First-principles data

| Crystal | System | Functional | Remark | Kinetic energy of the projectile (at 13.1 fs) [eV] | Kinetic energy of the projectile (at 31.6 fs) [eV] | Kinetic energy of the projectile (at 49.7 fs) [eV] | Kinetic energy of the projectile (at 67.6 fs) [eV] | Kinetic energy of the projectile (at 82.5 fs) [eV] |
|---|---|---|---|---|---|---|---|---|
| pristine W(100) | one impact of a neutral 25 eV He atom, incident along the normal, on a line that passes 1.45 Å from W at the top and 1.70 Å from W at the top, slab at 0 K, depths below the host's highest atom, negative above it | r²SCAN molecular dynamics | one trajectory, not a mean | 5.48 | 9.84 | 10.07 | 10.35 | 15.58 |